Simulation summary

trigonal Sn₂Ge₅Si (space group P3m1), +1.2% [0001]/[11-20] shear strain
functional: GGA-PBE
electronic density of states near the Fermi level (within about 0.2 eV): 0.086 states/eV per atom

tetragonal lanthanum lead sulfide La₂PbS₄ (space group I-42d), biaxially strained by -2.4% in the (110) plane, cell otherwise fixed
functional: GGA-PBEsol
average nearest-neighbor distance ⟨d_NN⟩: 2.855 Å
shortest center-to-vertex distance in the La coordination polyhedron: 2.836 Å
maximum distance from La to its first-shell neighbors: 3.108 Å